compound  symmetry  case  theory  remark  result  experimental value
Tl₃GeTe₃  P1̄  -  r2SCAN+rVV10  -  ρ 7.51 g/cc; formation energy with respect to competing phases -14 meV/atom; E_coh 2.95 eV per atom  density = 7.68 g/cm³ (triclinic, calculated from X-ray cell)
Ta₂BeSi  P2₁/m  (0 1 2) face  RPA, on RPBE's structures  -  adsorption energy of CO in the random phase approximation -2.14 eV  -
ZrZn₂Sn  P4/mmm  (0 0 1) face  r2SCAN  -  surface energy per unit area 1.22 J/m2  -
K₈Ag₈Bi₇GaCl₄₀  P1̄  spin-unpolarized  HSEsol  -  theoretical direct band gap 3.64 eV; ρ 3.58 g/cc  -
MgZn₂S₃  Cc  -  HSE06  -  theoretical band-gap energy 3.72 eV  -
Cu₂NiMn₃O₈  R3̄m  -  r2SCAN  -  ρ 5.69 g/cc; formation energy with respect to competing phases -7 meV/atom; E_coh 4.82 eV per atom  -
YMg5Pd6  Cmmm  -  r2SCAN  -  net magnetization 0.00 μ_B/atom  -
Zr₂Zn₂In  Cmmm  (0 6 1) face  r2SCAN  -  surface energy per unit area 1.69 J/m2  -
ordered Sr₀.₂Ca₀.₈O  C2/m  -  r2SCAN+rVV10  -  ρ 3.81 g/cc; formation energy with respect to competing phases 21 meV/atom; E_coh 5.71 eV per atom  -
Ti₄ZnGa₃  Fmmm  -  RPBE  −0.80 eV and −0.85 eV on other faces  ΔE_H (RPBE) -0.36 eV  -
GdBiS₃  R3c  -  r2SCAN  -  volume 26.9 Å3/atom  -
BaScNi₄P₄  P4/mmm  -  r2SCAN  -  net magnetization 0.00 μ_B/atom  -
CaPtIn  Pnma  (210) surface  r2SCAN  -  ΔE_ads of undissociated H₂O at the r²SCAN level -0.85 eV  -
Ta₃Mo₄  I4/mmm  (1 0 5) face  r2SCAN  -  surface energy per unit area 3.19 J/m2  -
Ni₃Pt₄Al  I4/mmm  (1 1 6) face  r2SCAN  -  vacuum work function 4.87 eV  -
NiV₂Te₂O₁₀  P1̄  -  r2SCAN+U  -  E_f(V_O) at the surface 2.05 eV  -
Li₅NbO₅  C2/m  -  r2SCAN  -  ρ 3.24 g/cc; formation energy with respect to competing phases 10 meV/atom; E_coh 5.03 eV per atom  -
ThPt₂Zn₄  P4₂/mnm  -  r2SCAN  -  net magnetization 0.00 μ_B/atom  -
Er₅Ge₃C  P6₃/mcm  -  r2SCAN  -  ΔHf -0.89 eV per atom  -
CaAsI  P2₁/m  -  r2SCAN  -  elastic shear modulus 16 GPa; Young modulus 37 GPa  -
NbMnPd₆  P4/mmm  -  r2SCAN  -  net magnetization 0.00 μ_B/atom  -
cubic perovskite BaMoO₃  -  -  r2SCAN+rVV10  -  site magnetic moment (max.) 0.80 Bohr magnetons; saturation magnetisation μ_0M_s 0.00 T; spin polarization ratio at the Fermi energy (absolute value) 0.00 %; ferromagnetic stabilization energy relative to the lowest competing magnetic order -102 meV per magnetic atom  -
Ba3MgIr2O9  P63/mmc  -  r2SCAN  -  ΔHf -2.16 eV per atom  -
HgAl₂S₂  R3̄m  (0001) face  HSE06, as a correction to r2SCAN+rVV10  -  ionization energy I from DFT-HSE06 5.37 eV; EA (HSE06, most stable surface) 4.28 eV  -